First-principles data

[r2SCAN+DMFT at 600 K with a fixed double counting, paramagnetic] Ga3Co4V in No. 139, double counting: fixed, kelvin: 600: gap in the paramagnetic DMFT spectral function = 0.0 eV